At the PBEsol level, substitutional Mn (Mn_Si) in diamond cubic Si (defect charge +1, spin magnetic moment 2 μ_B) (remark: from a small supercell, whose images affect the defect strongly; sensitive to a small gap between the defect's levels) shows a stretching force constant between manganese and each of its 4 nearest silicon atoms of 6.6 eV/Å².